DFT results

## CoCp(CO)2 adsorbed on amorphous InGaZnO4 with 6.9 OH per nm², adsorbed without dissociation, 0.86/nm²
r2SCAN+rVV10 results
remark: not checked against measurements; one small patch, and a learned potential made the glass; the surface is metastable, as it has a lower form
adsorption energy (negative if bound): -0.92 eV

## amorphous multicomponent oxide with In, Ga and Zn cations in a mole ratio of 1:1:4, Zn atom (bonded to 4 O at 1.92 to 2.03 Å), pristine structure from quench run 3
r2SCAN with semicore states results
remark: such values missed their lab check; a learned potential made the glass
quadrupole coupling C_Q of ⁶⁷Zn: -18.4 MHz

## low quartz (silicon dioxide), complex formed by nitrogen incorporated on the oxygen sublattice and interstitial fluorine (N$_\text{O}$–F$_\text{i}$), charge +1, spin 1/2, about C1 symmetry, nucleus: Si with 3 O at 1.58 Å and 1 N at 1.84 Å, 1.84 Å from the atom with the most spin
r2SCAN on HSE06 geometries results
remark: the isotropic part lacks core polarization
isotropic ²⁹Si hyperfine coupling a: 27.1 MHz
axial ²⁹Si hyperfine coupling b (A∥ = a + 2b): 0.41 MHz

## amorphous Al$_{2}$O$_{3}$ film on amorphous SiO$_{2}$, O atom (bonded to 3 Al at 1.75 to 2.14 Å; 3.6 Å from the defect's centre; 1.2 Å into the amorphous Al2O3 from the interface) at interstitial H (charge -1; 0.5 Å into the amorphous Al2O3 from the interface) in a stack
r2SCAN ΔSCF on HSE06 geometries results
remark: atoms' shifts narrowly missed their lab check; one small model of the interface; includes a wider rearrangement of the stack
core-level O 1s binding-energy shift (relative to the same atom without the defect): 0.40 eV

## gaseous SeO(OH)2, name: dihydroxooxoselenium
B2GP-PLYP-D3(BJ)//ωB97X-D3(BJ) results
remark: not checked against measurements
vertical ionization energy: 11.07 eV
adiabatic ionization energy: 10.63 eV
adiabatic electron affinity (the anion is in loosely held pieces): 1.95 eV
anion vertical detachment energy (the anion is in loosely held pieces): 2.55 eV

## beta-Ga2O3 (C2/m), interstitial N, charge 0, at a 3-fold site of O, C1 symmetry, atom: the defect's N, with 1 O and 2 Ga as neighbours
r2SCAN meta-GGA results
on-site force constant (stiffest axis, with all other atoms held): 45.5 eV/Å²
on-site force constant (middle axis, with all other atoms held): 29.8 eV/Å²
on-site force constant (softest axis, with all other atoms held): 4.90 eV/Å²

## gaseous WF(NH2), name: amidofluorotungsten
ωB97X-D3(BJ) results
remark: a ground state's spin is unsure
W-F distance: 1.850 Å
W-N distance: 1.897 Å
F-W-N angle: 153 degrees

## a-InZnO (In:Zn = 1:1), O atom (bonded to 1 In and 3 Zn; 3.24 Å from the defect) at an O vacancy (charge 0; the missing O was bonded to 1 In and 3 Zn; nearest metals In at 1.7 Å, Zn at 1.7 Å, Zn at 1.7 Å, Zn at 2.6 Å and Zn at 3.3 Å)
r2SCAN meta-GGA results
remark: not checked against measurements; a learned potential made the glass; with the core hole its sign may differ
initial-state O 1s binding-energy shift (relative to its element's mean in the defect-free film): -0.11 eV
initial-state O 1s binding-energy shift (relative to the same atom without the defect): -0.16 eV

## oxidative addition reaction [Ir(cod)(acac)] + H$_{2}$ → [IrH$_{2}$(cod)(acac)] in the gas phase, acac: acetylacetonate, cod: 1,5-cyclooctadiene
PW6B95-D3(BJ)//ωB97X-D3(BJ) results
remark: the same calculation in ωB97M-V missed its lab check on activation energies
activation enthalpy at 298 K (from separated reactants, singlet path): 64.6 kJ/mol

## aqueous GeCl$_{2}$(OH)-OGeH$_{3}$ + HF$_{2}$⁻ reaction (Ge–O cleavage, GeO$_{2}$ cluster model), explicit solvation by 3 further H2O, 1 mol/L etchant, second pathway other than the lowest identified, proceeding associatively
LC-ωPBE-D3(BJ)/SMD//B3LYP-D4 results
remark: this method missed its lab check
Gibbs energy barrier at 25 °C (largest rise from the reactants or any minimum reached first): 41.2 kJ/mol

## diamond cubic Si (Fd-3m), Ge on Si's site next to interstitial Fe, charge +1, spin 3/2, about Cs symmetry, nucleus: Fe with 9 Si at 2.41 to 2.79 Å and 1 Ge at 2.83 Å, part of the defect and with the most spin
r2SCAN on HSE06 geometries results
remark: transition-metal guests' couplings missed their lab check; the orbital term is left out, and may be large
isotropic ⁵⁷Fe hyperfine coupling a: -9.97 MHz
axial ⁵⁷Fe hyperfine coupling b (A∥ = a + 2b): 1.74 MHz

## adsorbate-free CoSi$_{2}$(111) cut to expose an intact Si-Co-Si sandwich layer, Cl atom (in Cl3Ge; bonded to Ge, and to Si of the surface) of reacted GeCl4 (split into Cl3Ge (on Co and Si) and Cl (on Co and Si)), 0.91 nm⁻² coverage
RPBE ΔSCF on r2SCAN+rVV10 geometries results
remark: its lab check passed, but had no case like this; other products may be lower
core-level Cl 2p3/2 binding energy (from the Fermi level, calibrated to one measured line): 198.53 eV

## reaction TiCpCl* → TiCl* + (Cp)* on Si-terminated C49-TiSi2(021) (axes a < c < b)
harmonic transition-state theory on RPBE//rev-vdW-DF2 results
remark: the surface itself rearranges; the barrier may be far too high, as the path may not begin at the reactant's lowest pose; DFT didn't follow the whole path
log10 of the forward rate constant in s⁻¹ (200 °C): 3.2
log10 of the forward rate constant in s⁻¹ (300 °C): 5.0
log10 of the forward rate constant in s⁻¹ (400 °C): 6.3

## aqueous WO$_{2}$(OH)-OWO$_{2}$OH + OH⁻ reaction (W–O cleavage, WO$_{3}$ cluster model), microsolvated by 2 additional H2O, c(etchant) = 1 mol/L, bond hydrolysis
PBE0-D3(BJ)/SMD//B3LYP-D4 results
remark: this method missed its lab check; the change with temperature is unreliable; the metal has fewer neighbors than in many solids, so may react far more easily than its film; the metal may hold too few waters; ωB97M-V's barriers on metals are below measured ones; forms with a further bridge, which can be much lower, were left out
log10 of the Eyring rate per bond in s⁻¹ (80 °C, 1 mol/L of etchant): 9.5

## a shorted capacitor of polar (Pca21) ZrO2 (001) between LaO-ended LaNiO3(001) electrodes, 8 cation planes thick, cubic perovskite LaNiO3 strained to fit the film, abrupt single-domain model, polarization counted from cubic fluorite
PBEsol with a finer k-mesh on r2SCAN+rVV10 geometries results
remark: the same calculation in r2SCAN+rVV10 missed its lab check; the electrode is strained by up to 5.7%; an electrode reconstructed; includes any change in the interface's bonding
change in the electron barrier on polarization switching (pointing away from the electrode minus toward it): 0.28 eV

## first transition state in the aqueous oxidation of the Si-H bond of SiH-H on an edge of a ten-atom cage cut from silicon and capped with H, as on a (100) face (a cluster model of silicon) by HO2⁻, 3 further explicit waters, etchant at 1 mol/L, multistep oxidation; at this point: Si-O forms
B3LYP-D4/C-PCM results
Si-H distance (bond to the leaving group): 1.484 Å
magnitude of the imaginary frequency: 64 cm-1
Si-O distance (forming bond): 2.509 Å
angle between the forming bond and the bond to the leaving group: 77 degrees